Simulation summary

| Formula | Symmetry | Case | Functional | Result |
|---|---|---|---|---|
| Li4Sr3Si2N6 | C2/m | electrons | r²SCAN + spin-orbit coupling | Seebeck coefficient at 300 K (doping 1e+18 per cm³) -518 μV/K; Seebeck coefficient at 300 K (doping 1e+19 per cm³) -321 μV/K; Seebeck coefficient at 300 K (doping 1e+20 per cm³) -137 μV/K; Seebeck coefficient at 300 K (doping 1e+21 per cm³) -33 μV/K |
| Al10Ge2O19 | Cmc21 | - | r²SCAN | static dielectric constant 7.3 |
| ilmenite sodium bismuthate | - | electrons | HSE06 + spin-orbit coupling | Seebeck coefficient at 300 K (doping 1e+18 per cm³) -375 μV/K; Seebeck coefficient at 300 K (doping 1e+19 per cm³) -187 μV/K; Seebeck coefficient at 300 K (doping 1e+20 per cm³) -57 μV/K |
| Ge5Te4Se | I4/mmm | - | r²SCAN+rVV10 | states at Fermi level with spin-orbit coupling 0.008 per eV per atom |
| NiAlCrO4 | P4122 | at 600 K | r²SCAN+U | lattice thermal conductivity (a) 18 W/(m K); lattice thermal conductivity (b) 18 W/(m K); lattice thermal conductivity (c) 18 W/(m K) |
| FePdF6 | R-3 | - | r²SCAN+U and HSE06 | electronic permittivity 3.23; ionic permittivity 3.62; refractive index 1.80; birefringence 0.065; reflectance below the gap 0.081; electronic polarisability 10.3 Å³ per formula unit |
| Cu2Al2Se3S | C2 | - | r²SCAN | mean on site force constant (Cu) 61 N/m; mean on site force constant (Al) 176 N/m; mean on site force constant (Se) 154 N/m; mean on site force constant (S) 166 N/m |
| In2AlAs3 | I-4m2 | - | r²SCAN and r²SCAN+rVV10 | largest Pockels coefficient 2.45 pm/V; largest n3r 84.1 pm/V; largest n3r over the permittivity along the field 6.40 pm/V |
| Zr3C | R-3m | - | r²SCAN | plasma energy 3.5 eV; root mean square Fermi speed 0.33 ×10⁶ m/s; coupling weighted logarithmic mean phonon energy 13 meV; coupling weighted root mean square phonon energy 19 meV; lambda times mean square phonon energy 250 meV²; phonon energy below which half of lambda lies 12 meV |
| Ca2Mg2GeSi | P4mm | at 300 K | r²SCAN | cubic forces at classical thermal displacements percent of harmonic 17; four phonon percent of heat carrying phonons scattering 7; tunnelling percent of conductivity 2 |
| GaZrSbO6 | P42nm | - | r²SCAN | rms displacement along one axis at 298 K (Ga) 0.063 Å; rms displacement along one axis at 298 K (Zr) 0.064 Å; rms displacement along one axis at 298 K (Sb) 0.053 Å; rms displacement along one axis at 298 K (O) 0.073 Å |
| KNaPrTaO5 | P4/nmm | - | r²SCAN | static dielectric constant 12.2 |
| YAg2ScO4 | P-3m1 | at 300 K | r²SCAN | cubic forces at classical thermal displacements percent of harmonic 19; four phonon percent of heat carrying phonons scattering 20; tunnelling percent of conductivity 3 |
| RhAsSe | P213 | - | r²SCAN | rms displacement along one axis at 0 K (Rh) 0.031 Å; rms displacement along one axis at 0 K (As) 0.035 Å; rms displacement along one axis at 0 K (Se) 0.035 Å |
| Ba2SiTe4 | P21/m | - | r²SCAN+rVV10 | formation energy -1.28 eV per atom |
| Cu2HgSnSeS3 | Cm | electrons | HSE06 + spin-orbit coupling | Seebeck coefficient at 300 K (doping 1e+18 per cm³) -201 μV/K; Seebeck coefficient at 300 K (doping 1e+19 per cm³) -73 μV/K; Seebeck coefficient at 300 K (doping 1e+20 per cm³) -23 μV/K |
| MgGaAlSe4 | I-4 | at 600 K | r²SCAN+rVV10 | lattice thermal conductivity (a) 3.2 W/(m K); lattice thermal conductivity (b) 3.2 W/(m K); lattice thermal conductivity (c) 4.3 W/(m K) |
| BaGa2H2 | P-3m1 | holes | HSE06 + spin-orbit coupling | Seebeck coefficient at 900 K (doping 1e+18 per cm³) -29 μV/K; Seebeck coefficient at 900 K (doping 1e+19 per cm³) -26 μV/K; Seebeck coefficient at 900 K (doping 1e+20 per cm³) 12 μV/K; Seebeck coefficient at 900 K (doping 1e+21 per cm³) 50 μV/K |
| rhombohedral europium oxyfluoride | - | at 600 K | r²SCAN | lattice thermal conductivity within one 100 nm grain (a) 3.5 W/(m K); lattice thermal conductivity within one 100 nm grain (b) 3.5 W/(m K); lattice thermal conductivity within one 100 nm grain (c) 2.3 W/(m K) |
| ZnPtO3 | R-3 | at 300 K | r²SCAN | lattice thermal conductivity 13 W/(m K); isotopically pure lattice thermal conductivity 13 W/(m K); lattice thermal conductivity in 100 nm grains 7.3 W/(m K); lattice thermal diffusivity 4.4 mm²/s; isochoric heat capacity 2.88 MJ/(m³ K); heat capacity weighted anharmonic linewidth percent of frequency 1.0 |
| Ba2Fe3O8 | P-1 | - | r²SCAN+U | rms displacement at 298 K (Ba, a) 0.093 Å; rms displacement at 298 K (Ba, b) 0.088 Å; rms displacement at 298 K (Ba, c) 0.099 Å; rms displacement at 298 K (Fe, a) 0.078 Å; rms displacement at 298 K (Fe, b) 0.081 Å; rms displacement at 298 K (Fe, c) 0.080 Å |
| SrZnSi | P63/mmc | - | r²SCAN | highest phonon energy 40 meV |
| Hf5BN4 | I4/m | - | r²SCAN | rms displacement along one axis at 0 K (Hf) 0.027 Å; rms displacement along one axis at 0 K (B) 0.050 Å; rms displacement along one axis at 0 K (N) 0.051 Å |
| ZnMoTeO6 | P21212 | - | r²SCAN | mean electronic permittivity 4.60; mean static permittivity 15.8; mean polar phonon 62 meV; mean phonon 44 meV |